DFT results

[DFT-PBEsol] NiSnSb [R-3m], Bi substituting for Sb, 1 in 8: electronic DOS in a window of about ±0.4 eV centered on the Fermi energy = 0.514 states/eV per atom
[WC] Au₁₂Ge [Im3̄], Ga substituting for Au (Ga(Au)), substituted fraction x = 1/24: electronic DOS in a window of about ±0.4 eV centered on the Fermi energy = 0.320 states/eV per atom
[DFT-HSE06] AgNiTe2 [R-3m]: electronic DOS in a window of about ±0.4 eV centered on the Fermi energy = 0.443 states/eV per atom
[DFT-PBEsol] Ta₂MoCo₉ [P4/mmm]: electronic DOS in a window of about ±0.4 eV centered on the Fermi energy = 0.962 states/eV per atom
[r²SCAN+rVV10] LaMn₂BSi₂ [P4/mmm], neutral La-site vacancy (V(La)), simulation box of 24 atoms: electronic DOS in a window of about ±0.4 eV centered on the Fermi energy = 0.382 states/eV per atom, electron spin polarization in an energy window around E_F = -1.37 %, total magnetization of the cell = 20.44 μ_B, largest single-site spin moment (m_max) = 2.755 μ_B
[BLYP] Zn₃Al [P4/mmm]: electronic DOS in a window of about ±0.4 eV centered on the Fermi energy = 0.314 states/eV per atom
[DFT (LDA)] Rh₃Al [I4/mmm]: electronic DOS in a window of about ±0.4 eV centered on the Fermi energy = 0.886 states/eV per atom
[r²SCAN+D3(BJ)] NbMo3S7Se [Pm], Cr substituting for Mo (next to 6 S), 1 in 6: electronic DOS in a window of about ±0.4 eV centered on the Fermi energy = 0.211 states/eV per atom, electron spin polarization in an energy window around E_F = -29.37 %, total magnetization of the cell = 1.28 μ_B, largest single-site spin moment (m_max) = 1.883 μ_B